Simulation summary

Co2Ni2GaHg3 [Fmmm] by MACE-MPA-0 (machine-learned potential) (remark: doubtful: the cell and its end members may not have kept one structure) -> ΔE_mix vs. P4/mmm CoNiGa2 and P4/mmm CoNiHg2 56.07 meV per atom